Computed values

Calculations on LiAgAl₂Se₄ (#82) with GGA-PBEsol yield a mean electronic relative permittivity of 6.114, a long-wavelength refractive index (mean over directions) of 2.473 and a birefringence (extraordinary less ordinary index) of -0.015.

With PBEsol+DMFT, we obtain for the (100) surface plane of Ti₂Ga₅ (#127) (4.5 Å slab) a largest lasting moment of a d shell in the paramagnet of 0.556 μB, a largest instantaneous moment of a d shell of 1.730 μB and a mass enhancement of the quasiparticles of 1.328.